Compound & Symmetry & Case & Theory & Remark & Isotropic ¹¹⁵In hyperfine coupling a [MHz] & Axial ¹¹⁵In hyperfine coupling b (A∥ = a + 2b) [MHz] \\
\hline
bixbyite indium oxide & Ia$\bar{3}$ & O vacancy defect, charge +1, spin 1/2, about C1 symmetry, nucleus: In with 6 O at 2.17 to 2.28 Å, 3.36 Å from the atom with the most spin & r²SCAN on HSE06 geometries & probably depends on the cell's size; the isotropic part lacks core polarization & 177 & 0.51 \\